Simulation summary

TiP2S6 in Fdd2 was studied in a learned potential, Reuss's bound at 300 K, on a structure that the potential relaxed and DFT didn't, where its Reuss bulk modulus at 300 K by a learned potential equals 14.5 GPa. Tb3ZnTl2 in P-3m1 was studied in a learned potential, Reuss's bound at 300 K, on a structure that the potential relaxed and DFT didn't, where its Reuss bulk modulus at 300 K by a learned potential equals 65.8 GPa. Within a learned potential, Reuss's bound at 300 K, on a structure that the potential relaxed and DFT didn't, Zr5Hg3N in P63/mcm is found to have a Reuss bulk modulus at 300 K by a learned potential of 125 GPa. PaRh2In in Fm-3m was studied in PET-MAD, Reuss's bound at 300 K, on a structure that the potential relaxed and DFT didn't, where its Reuss bulk modulus at 300 K by a learned potential equals 154 GPa. Within a learned potential, Reuss's bound at 300 K, on a structure that the potential relaxed and DFT didn't, Ba2Au3Ge5 in Ibam is found to have a Reuss bulk modulus at 300 K by a learned potential of 72.9 GPa. Na3TbCd2Pb2 in Fmm2 was studied in a learned potential, Reuss's bound at 300 K, on a structure that the potential relaxed and DFT didn't, where its Reuss bulk modulus at 300 K by a learned potential equals 32.5 GPa. CaAuTl in P-62m was studied in PET-OMAD, Reuss's bound at 300 K, on a structure that the potential relaxed and DFT didn't, where its Reuss bulk modulus at 300 K by a learned potential equals 39.5 GPa. Within a learned potential, Reuss's bound at 300 K, on a structure that the potential relaxed and DFT didn't, KBaBi in Pnma is found to have a Reuss bulk modulus at 300 K by a learned potential of 19 GPa. Li5Pd6P6 in Im-3m was studied in a learned potential, Reuss's bound at 300 K, on a structure that the potential relaxed and DFT didn't, where its Reuss bulk modulus at 300 K by a learned potential equals 66.9 GPa. ScNbGaC in P6_3mc was studied in PET-OMAD, Reuss's bound at 300 K (on a structure that the potential relaxed and DFT didn't), where its Reuss bulk modulus at 300 K by a learned potential equals 118 GPa. Zr8MoTc in P4/m was studied in PET-OMAD, Reuss's bound at 300 K (on a structure that the potential relaxed and DFT didn't), where its Reuss bulk modulus at 300 K by a learned potential equals 91 GPa. MgPd6HgB in F-43m was studied in a learned potential, Reuss's bound at 300 K, on a structure that the potential relaxed and DFT didn't, where its Reuss bulk modulus at 300 K by a learned potential equals 157.6 GPa. Pr2MgAu5Cd2 in R-3m was studied in a learned potential, Reuss's bound at 300 K, on a structure that the potential relaxed and DFT didn't, where its Reuss bulk modulus at 300 K by a learned potential equals 88.1 GPa. Within a learned potential, Reuss's bound at 300 K, on a structure that the potential relaxed and DFT didn't, Zr3Mo2Ga3B in P63/mcm is found to have a Reuss bulk modulus at 300 K by a learned potential of 158.5 GPa. Within a learned potential, Reuss's bound at 300 K, on a structure that the potential relaxed and DFT didn't, LaPdGe in Pnma is found to have a Reuss bulk modulus at 300 K by a learned potential of 83.5 GPa. Within a learned potential, Reuss's bound at 300 K, on a structure that the potential relaxed and DFT didn't, RbZr2P3O12 in P2_13 is found to have a Reuss bulk modulus at 300 K by a learned potential of 94.5 GPa.